First-principles data

formula; theory; remark; site-exchange rate per path with a top-layer atom, 100 °C [s⁻¹]; site-exchange rate per path with a top-layer atom, 250 °C [s⁻¹]; site-exchange rate per path with a top-layer atom, 400 °C [s⁻¹]
a single Mn adatom on Au(100); transition-state theory on RPBE with r2SCAN+rVV10's prefactor; "the same calculation in r2SCAN+rVV10 missed its lab check on barriers; the prefactor is assumed, and may be tenfold off; only a scale, as the barrier is under 3 kT"; 2.7e+11; 5.9e+11; 9.2e+11